First-principles data

According to hybrid DFT (HSE06), a neutral missing In atom (V$_{In}$) in Ca$_{9}$In$_{4}$N (P$\bar{1}$) (supercell size: 28 atoms) has a DOS near E$_{F}$ (about ±0.4 eV) of 0.540 states/eV per atom. At the DFT (LDA) level, Ga5Ge (Cmmm) shows a DOS near E$_{F}$ (about ±0.2 eV) of 0.355 states/eV per atom. At the hybrid DFT (HSE06) level, RuCu$_{3}$Zn$_{4}$ (P4/mmm) shows a DOS near E$_{F}$ (about ±0.4 eV) of 0.261 states/eV per atom. At the HISS+SOC level, WMo$_{2}$S$_{4}$Te$_{2}$ (Cm) shows a calculated minimum direct band gap of 1.871 eV and a hole eff. mass (directional harmonic avg.) of 0.879 m_0. At the DFT-PBEsol level, a neutral Bi interstitial in Sc6BiO12 (R-3) (38-atom cell) (remark: doubtful: the average over energy may be far from the value at the Fermi level itself, and can even change the other way) shows a DOS near E$_{F}$ (about ±0.4 eV) of 0.074 states/eV per atom. According to DFT-PBEsol, a (010) slab of Zr$_{2}$RhAu$_{6}$ (C2/m) (3.8 Å thick film) has a DOS near E$_{F}$ (about ±0.2 eV) of 0.561 states/eV per atom. At the SOGGA level, a (110) slab of chalcopyrite zinc germanium nitride (4.8 Å thick film) shows an E$_{vac}$ − E$_{CBM}$ of 4.27 eV. According to DFT (LDA), Cs$_{4}$PdPtNi$_{2}$H$_{12}$ (C2/m) has a DOS near E$_{F}$ (about ±0.4 eV) of 0.148 states/eV per atom. At the DFT-PBEsol level, the (010) surface of SnSi3C (Imm2) (3.8 Å film) shows a calculated band gap of 0.00 eV. According to hybrid DFT (HSE06), a (100) slab of Ni$_{2}$PtF$_{8}$ (C2/m) (9.2 Å thick film) (remark: not the ground state) has a calculated band gap of 3.87 eV. According to hybrid DFT (HSE06), the (0001) surface of Mg3Y2Au4 (P-3m1) (9.5 Å film) has a work function φ of 3.61 eV. At the PET-OMat-S (machine-learned potential) level, WCr$_{8}$ (I4/mmm) shows an arithmetic mean of the Voigt and Reuss shear moduli of 117.8 GPa, a Young's modulus E in the Hill approximation of 299.2 GPa, an elastic constant C$_{11}$ of 418.0 GPa, an elastic constant C$_{12}$ of 114.1 GPa, an elastic constant C$_{13}$ of 116.2 GPa and an elastic constant C$_{33}$ of 420.7 GPa.